formula & symmetry & theory & calculated bandgap energy [eV] \\
\hline
Cs2NiSiTe4 & C2/c & HSE06 hybrid DFT & 1.9 \\
LiLu2CuSe4 & R3m & r2SCAN+rVV10 & 1.5 \\
Li2MgSiTe2Se2 & Pc & HSE06 hybrid DFT & 2.8 \\
BiSb3Te3 & R-3m & HSE06 hybrid DFT & 0.0 \\